Simulation summary

1. aluminum nitride [P63mc, no. 186], (10-10) cleavage through a layer of interstitial Fe, wurtzite, 1.62 Fe atoms/nm² (1 per 4 primitive surface cells), charge-neutral supercell, cleaved across an interlayer spacing of 1.79 Å, both faces terminated by Al and N: r2SCAN (remark: on a k-mesh that may miss the band edges) computed band gap at large rigid separation 0.70 eV